Simulation summary

Mo8Cu15NaO32 [C2] / r2SCANh / bandgap calculated with spin–orbit coupling (SOC) 2.16 eV / calculated density 4.90 g/cm³ / energy relative to the most stable decomposition products 56 meV atom⁻¹
Sc8Ag7Ba16LiO32 [I4/mmm] / HSE / bandgap calculated with spin–orbit coupling (SOC) 3.17 eV
Zr16MgPb15O48 [Imm2] / HSE / bandgap calculated with spin–orbit coupling (SOC) 3.75 eV / calculated density 7.70 g/cm³
Al7Ga16In8BiO48 [C2] / HSEsol / bandgap calculated with spin–orbit coupling (SOC) 2.62 eV / calculated density 6.02 g/cm³ / energy relative to the most stable decomposition products 62 meV atom⁻¹
Ga7Bi24LuO48 [Cm] / r2SCANh / bandgap calculated with spin–orbit coupling (SOC) 3.10 eV / calculated density 8.45 g/cm³
Ta16Sc15BiO64 [C2] / HSE / bandgap calculated with spin–orbit coupling (SOC) 4.45 eV
La12Y11AlO24(O2)12 [Cm] / HSE / bandgap calculated with spin–orbit coupling (SOC) 5.12 eV
Mo15Zr8TeO64 [Cm] / HSE / bandgap calculated with spin–orbit coupling (SOC) 4.15 eV